Calculated properties

YScIn2N4 (R-3m), at 10 GPa by GW (G0W0@r²SCAN) -> theoretical lowest direct band-gap energy E$_{dir}$ 3.314 eV